First-principles data

1. cubic MoNiBa2S6 (Fm-3m): AM05 density of electronic states g(E) within roughly 0.2 eV on either side of the Fermi level 0.651 states/eV per atom
2. monoclinic SnSi4C2Ge3 (Cm), uniaxially strained by +2% along [001], zero transverse strain: GFN1-xTB (tight binding) density of electronic states g(E) within roughly 0.2 eV on either side of the Fermi level 0.027 states/eV per atom, E_strained − E_unstrained 4.479 meV per atom, uniaxial stress (tension positive) 3.908 GPa
3. orthorhombic PtPdTe2 (Pmmm), uniaxially strained by -1.5% along [001]: DFT (PBE) density of electronic states g(E) within roughly 0.2 eV on either side of the Fermi level 0.155 states/eV per atom, Fermi velocity averaged over the Fermi surface 6.094 10⁵ m/s, E_strained − E_unstrained 1.382 meV per atom, uniaxial stress (tension positive) -1.005 GPa
4. YSi (Fm-3m): LDA (VWN) density of electronic states g(E) within roughly 0.2 eV on either side of the Fermi level 0.895 states/eV per atom, Fermi velocity averaged over the Fermi surface 5.325 10⁵ m/s